DFT results

Task: estimate the PBEsol result for the Pd-Au-Sn compound PdAuSn8 (C222) (uniaxial strain ε = -1.6% along [010]).
Answer: longest distance from Au to its first shell of neighbours 2.902 Å and mean transverse strain 0.524 %

Task: estimate the r2SCAN result for In2GaSb3 (Imm2).
Answer: lowest optical phonon at the zone centre (negative if imaginary) 43.43 cm⁻¹

Task: estimate the LDA result for ordered MoS1.5Se0.5 (P21/m) (uniaxial strain ε = +1.5% along [010]).
Answer: calculated smallest direct gap 1.298 eV

Task: estimate the PBEsol result for zirconium molybdenum oxide (ZrMoO6) (Pmm2) (-1% equibiaxial strain in (100)).
Answer: volume 15 Å³ per atom

Task: estimate the MACE-MPA-0 (machine-learned potential) result for strontium lanthanum niobium oxide (Sr2LaNbO6) (P4/mmm).
Answer: lowest optical phonon at the zone centre (negative if imaginary) -299.5 cm⁻¹

Q: What does PBEsol give for Ir (iridium) (Fd-3m) (remark: without LO-TO splitting)?
A: The highest zone-center phonon is 327 cm⁻¹.

Q: What does PBE give for the Fe-Co-Pd-Ni compound FeCoPdNi (Pmmm)?
A: The lowest optical phonon at the zone centre (negative if imaginary) is 137.2 cm⁻¹.

Q: What does PET-OMat-S (machine-learned potential) give for AlB2-type BaGa2 (P6/mmm)?
A: The bulk modulus is 33 GPa.

Task: estimate the PBEsol result for NiSi2 (Fm-3m) (-3% uniaxial strain along [110]) (remark: without LO-TO splitting).
Answer: highest zone-center phonon 357 cm⁻¹

Task: estimate the PBEsol result for a two-dimensional (2D) nanosheet of SnSSe (remark: without LO-TO splitting).
Answer: highest zone-center phonon 341 cm⁻¹

Q: What does r2SCAN give for ordered Ta0.375Nb0.625 (Pmmm)?
A: The volume is 18 Å³ per atom.

Q: What does PET-OMAD-S (machine-learned potential) give for Sr2TiSnO6 (P4/mmm) (at 9 GPa) (remark: without LO-TO splitting)?
A: The highest zone-center phonon is 858 cm⁻¹.

Q: What does MACE-MPA-0 (machine-learned potential) give for VReS3Se (P3m1) (remark: doubtful: it includes the strain energy of another functional's geometry)?
A: The formation energy is -0.5 eV per atom.

Q: What does PBEsol give for ZrRuCo5Ge6 (Cmm2) (+3% biaxial strain in the (010) plane, other dimensions held)?
A: The density of states within about 0.4 eV of the Fermi level is 0.860 states/eV per atom, the energy relative to the unstrained cell is 32.93 meV/atom and the mean in-plane stress, positive in tension is 12.31 GPa.

Q: What does PBEsol give for Cs2TeI6 (cesium hexaiodotellurate(IV)) (Fm-3m)?
A: The lattice constant a is 11.61 Å, the density is 4.903 g/cm³, the mean distance to the nearest neighbour is 3.193 Å, the shortest distance from Cs to its first shell of neighbours is 4.104 Å and the longest distance from Cs to its first shell of neighbours is 4.104 Å.
Measurements on it find a = 11.72 Å (cubic) and a density of 4.7 g/cm³ (cubic).

Task: estimate the r2SCAN+SOC result for Si4GeC2Sn (Pm).
Answer: density of states within about 0.2 eV of the Fermi level 0.218 states/eV per atom

Q: What does r2SCAN give for MoVW2Se8 (P2/m)?
A: The density of states within about 0.4 eV of the Fermi level is 0.441 states/eV per atom.

Task: estimate the PBE+rVV10L result for titanium tin sulfide (TiSnS4) (P3m1) (under 0.5 GPa).
Answer: electron effective mass 0.72 electron masses

Task: estimate the PBE+D3(BJ) result for MoVS2Te2 (P-6m2).
Answer: volume 20 Å³ per atom

Task: estimate the PBE result for IrPtSi2 (Pmc21).
Answer: density 12.34 g/cm³, mean distance to the nearest neighbour 2.420 Å, lattice constant a 3.572 Å, lattice constant b 6.084 Å, lattice constant c 5.491 Å and mean distance from the Pt site to its 10 nearest neighbours 2.694 Å

Task: estimate the PBEsol result for Al2PAs (P3m1) (+3.6% shear strain between [1-100] and [0001]).
Answer: static dielectric constant 11

Q: What does LDA give for VLiI2F (C2/m) (with the lattice vectors of VCuI2F)?
A: The largest spin moment on one atom is 2.635 μB.

Q: What does SevenNet-l3i5 (machine-learned potential) give for RuNi3Si4 (Pm)?
A: The shear modulus (Hill average) is 54.75 GPa, the Young's modulus (Hill average) is 148.8 GPa, the Poisson's ratio (Hill average) is 0.359, the longitudinal speed of sound in a polycrystal is 6.246 km/s, the transverse speed of sound in a polycrystal is 2.929 km/s and the elastic Debye temperature is 421.1 K.

Task: estimate the PBE+U result for CsMn2Ta3O10 (P4/mmm).
Answer: lattice constant a 3.940 Å and lattice constant c 15.39 Å